First-principles data

Q: What does r2SCAN+SOC give for the La4Y4Sc (001) surface (space group I4/mmm) (film 5.1 angstroms in thickness)?
A: The calculated band gap is 0.00 eV.

Task: estimate the HSE result for the La2Sc2Ge2N (100) surface (space group I4/mmm) (film 8.7 angstroms in thickness).
Answer: calculated band gap 0.00 eV

Task: estimate the HSE result for the PbSnTe2 (11-20) surface (space group R3m) (film 8.8 angstroms in thickness).
Answer: calculated band gap 1.30 eV

Q: What does r²SCAN give for Ca4GeS5 (space group I4)?
A: The calculated band gap is 2.47 eV.

Q: What does HISS give for the Sc6Ir5Pt (010) surface (space group Cmmm) (film 19.9 angstroms in thickness)?
A: The calculated band gap is 0.00 eV.

Task: estimate the r2SCANh result for Pb2Sn6Se7S (space group Cm).
Answer: calculated band gap 1.03 eV

Q: What does r²SCAN give for the Li2InSbSe4 (100) surface (space group I-4m2) (film 8.4 angstroms in thickness)?
A: The calculated band gap is 0.24 eV.

Q: What does LDA give for the Mg4Cu2Zn (0001) surface (space group R-3m) (film 7.0 angstroms in thickness)?
A: The calculated band gap is 0.00 eV.